monoclinic Pt1 S4 Zr1 (P2/m), under uniaxial strain of +1% in the [001] direction; PBE+D3(BJ); lowest optical phonon at the zone centre (negative if imaginary) -120.7 cm⁻¹
Al3PAs2 (Imm2); PBE+D3; lowest optical phonon at the zone centre (negative if imaginary) 95.38 cm⁻¹
trigonal ordered Sn0.25Ge0.75 (P-3m1), (0001)-plane biaxial strain: +1.6%; DFT-LDA; lowest optical phonon at the zone centre (negative if imaginary) 40.57 cm⁻¹
tetragonal Al1 In2 Sb3 (I-4m2); rev-vdW-DF2; lowest optical phonon at the zone centre (negative if imaginary) 40.77 cm⁻¹